DFT results

rhombohedral TiWMoC3 (space group R3m) | phonons alone in PBEsol, at 300 K | mean free path of electrons at 300 K 17.6 nm
Zr6CuBi2 (space group P-62m) | phonons alone in PBEsol, at 300 K | mean free path of electrons at 300 K 3.2 nm
rhombohedral NaSn2P2 (space group R-3m) | phonons alone in PBEsol, at 300 K | mean free path of electrons at 300 K 4.0 nm
tetragonal BaAuSn3 (space group I4mm) | phonons alone in PBEsol, at 300 K | mean free path of electrons at 300 K 12.2 nm